Simulation summary

Task: estimate the DFT (r2SCAN) result for BaO [Amm2].
Answer: atomic volume 29.9 Å³/atom

Task: estimate the r²SCAN+U result for CoMnBO5 [P-1].
Answer: formation energy -1.80 eV/atom